Simulation summary

Formula  Symmetry  Case  Method  Remark  Binding energy of interstitial P to the vacancy (positive if they attract, without zero-point energy) [eV]  Binding energy of interstitial P to the vacancy (positive if they attract, with zero-point energy from r2SCAN) [eV]
WSi2  I4/mmm  P trapped at a vacancy of W, P next to 7 Si and 1 W  PBEsol on rescaled r2SCAN geometries  not checked against measurements  4.69  4.71